Computed values

CH2OH* on hfac-precovered Ir(211) (1.6 hfac/nm²), 1.82 nm² cell, hfac: hexafluoroacetylacetonate by rev-vdW-DF2 (remark: this method missed its lab check on clean surfaces) -> ΔEf (vs. CH4(g), H2O(g), H2(g)) -0.12 eV
corundum (alumina), C-on-O substitution adjacent to an Y-on-Al substitution, charge -1, spin 1/2, about C1 symmetry, nucleus: O with 4 Al at 1.85 to 2.04 Å, 2.66 Å from the atom with the most spin by r2SCAN on HSE06 geometries (remark: in a test radical the isotropic part was over 25% off the all-electron value) -> a_iso(¹⁷O) -22.8 MHz, A_dip(¹⁷O) (A∥ = A_iso + 2A_dip) -6.40 MHz
polar orthorhombic (Pca21) HfO2 with La on 12.5% of the cation sites and compensating vacancies on 3.12% of the O sites, with the dopants filling adjacent cation planes in turn, normal to the polar phase's b axis, stress-free, Hf28La4O62 cell, lowest unconstrained path found for polarization reversal in 32 formula units by DFT (PBEsol) (remark: not checked against measurements) -> ferroelectric switching energy barrier 48.4 meV per formula unit
Si(100)-(2×1), with one Cl on each dimer atom, etch step (*Si)2(*SiCl)SiCl → the surface without it + SiCl2(g) (SiCl2 leaving, with its neighbour's Cl; doped with P; P in place of a subsurface Si, two bonds from the site), 1.18 nm² cell by HSE06-D3(BJ)//r2SCAN+rVV10 (remark: for the first to leave a perfect terrace; for very heavy doping, and the dopant's effect is uncertain by about 0.1 eV; its k-points omit Γ, so the gap may be too wide) -> calculated thin-slab band gap including surface states after the reaction step and removal of any gaseous product 0.79 eV, highest occupied energy level of the slab relative to vacuum after the reaction step and removal of any gaseous product -5.78 eV, vacuum-aligned lowest unoccupied level of the product slab, free of gaseous products -5.00 eV
amorphous gallium-zinc oxide (5:1 Ga:Zn), Ga atom (bonded to 4 O; 2.95 Å from the defect) at interstitial H (charge -1; as H on metal; nearest metals Ga at 1.6 Å, Ga at 1.7 Å, Ga at 2.8 Å, Ga at 3.0 Å and Ga at 3.1 Å) by DFT (r2SCAN) (remark: not checked against measurements; a learned potential made the glass; usually not the lowest form at this charge; without the cell's charged background, about 0.2 eV higher per unit of positive charge; with the core hole its sign may differ) -> initial-state Ga 1s core-level shift (CLS) from the mean Ga binding energy in the defect-free film 0.09 eV, defect-induced initial-state shift in the Ga 1s binding energy of the same atom 0.03 eV
SiI3OCH3* decomposition to CH3O* and SiI3* over the Si-terminated (210) facet of HfSi (lattice parameters ordered b < c < a) by harmonic transition-state theory on RPBE//rev-vdW-DF2 (remark: an adsorbate has partly split; the path may rise further; it probably has a faster way to split; only an estimate, as no saddle converged) -> lg(k_fwd/s⁻¹) at 200 °C 7.9, lg(k_fwd/s⁻¹) at 300 °C 8.6, lg(k_fwd/s⁻¹) at 400 °C 9.1, log10 of the backward rate constant in site⁻¹ s⁻¹ at 300 °C and unit coverages 3.2
Mo (Im-3m), ordered alloy with Te on 1 of 16 Mo sites, neutral Mo15Te cell of symmetry Pm-3m by RPBE -> lattice constant a_avg expressed for the parent unit cell 3.192 angstrom
gas-phase dissociative electron attachment e⁻ + Sc(tBu)Cl2 → Sc(tBu)Cl + Cl⁻ by CCSD(T)//ωB97X-D3(BJ) (remark: not checked against measurements) -> thermodynamic threshold energy at 0 K 1.92 eV
interstitial Ni atom in low-density a-SiO2, total charge +1, EF halfway between the band edges, sample mean over cells with the metal at each cell's lowest-energy site by DFT (r2SCAN) (remark: not checked against measurements; the glass is a bond-switching model) -> dissolution energy relative to bulk Ni 2.50 eV, solution energy relative to a free nickel atom -2.09 eV
m-zirconia, Bi-on-Zr substitution, spin magnetic moments of 0 and 1 μB in charge states +1 and 0, respectively by DFT (r2SCAN) (remark: one charge is never the lowest (negative U); such values missed their lab check) -> E(q = +1, Req of q = 0) − E(q = +1, Req of q = +1) 0.89 eV, electron–phonon coupling strength (Huang–Rhys factor) in charge state +1, from the geometry of charge state 0 15, accepting-mode phonon energy ħΩ for charge state +1, along the +1/0 configuration coordinate 54 meV, E(q = 0, Req of q = +1) − E(q = 0, Req of q = 0) 0.99 eV, electron–phonon coupling strength (Huang–Rhys factor) in charge state 0, from the geometry of charge state +1 17, accepting-mode phonon energy ħΩ for charge state 0, along the +1/0 configuration coordinate 52 meV
the reaction Al(CH3)2Cl* + ZrF4* → Al(CH3)2ClF* + ZrF3* on Al-terminated D023-ZrAl3(110) by RPBE//rev-vdW-DF2 (remark: only an estimate, as no saddle converged; further bonds break past the saddle) -> energy barrier measured from the isolated adsorbed reactants 1.28 eV
hafnium silicate (#141), La-on-Hf substitution adjacent to a H interstitial defect, charge -1, spin 1/2, about C1 symmetry, nucleus: Hf with 8 O at 2.10 to 2.40 Å, 4.07 Å from the atom with the most spin by PBEsol on HSE06 geometries (remark: this charge is never the stable one) -> net spin within the atom's Voronoi cell 0.013 electrons
hexagonal La2O3 (P-3m1), Sc on La's site, charge -1, spin 1/2, about Cs symmetry, nucleus: La with 7 O at 2.34 to 2.84 Å, with the most spin by hybrid DFT (HSE06) (remark: the cell is far too small for this state) -> net spin within the atom's Voronoi cell 0.092 electrons, s-projected spin magnetization within the atom's PAW sphere 0.001 electrons, net p-electron spin within the atom's projector augmented-wave sphere 0.003 electrons, d-orbital spin population in the atom's PAW sphere 0.040 electrons, f-orbital spin population in the atom's PAW sphere 0.008 electrons
gaseous SiH(NsBu2), name: (di-sec-butylamido)hydridosilicon by binary-encounter-Bethe (BEB) theory on G0W0 levels//ωB97X-D3(BJ) (remark: not checked against measurements) -> Maxwell-averaged electron ionisation rate coefficient ⟨σv⟩ at Te = 2 eV 9.8e-16 m³/s, Maxwell-averaged electron ionisation rate coefficient ⟨σv⟩ at Te = 3 eV 7e-15 m³/s, Maxwell-averaged electron ionisation rate coefficient ⟨σv⟩ at Te = 5 eV 4.3e-14 m³/s, Maxwell-averaged electron ionisation rate coefficient ⟨σv⟩ at Te = 10 eV 2.1e-13 m³/s
bare, unpassivated (10-10) AlN, surface Al atom (bonded to 3 N, and to Cl of the adsorbate; 0.1 Å below the adsorbate-free surface's top heavy atom; one of 2 alike) beside intact adsorbed Si2Cl6, coverage 1.08 × 10¹⁴ cm⁻² by r2SCAN ΔSCF on r2SCAN+rVV10 geometries (remark: its lab check passed, but had no case like this; its calibration, in a metal, may not carry over; at best metastable, as a reacted form is lower) -> Al 2p3/2 BE (vs. E_vac of the adsorbate-free surface, one-point calibration to experiment) 78.24 eV
monoclinic gallium oxide, S-on-O substitution adjacent to a vacant Ga site, CN(Ga site) = 4 O at 1.84 Å on average, CN(O site) = 3 Ga at 1.91 Å on average, total moment 1 μ_B in the -2 charge state and 0 μ_B in the -3 charge state by DD-r2SCAN (remark: one charge is never the lowest (negative U); such barriers missed their lab check, and real ones can be far lower) -> Eb,n (classical, CC diagram, q = -2 before capture) 0.17 eV, ΔEb for e⁻ capture (Marcus), initial charge state -2 0.16 eV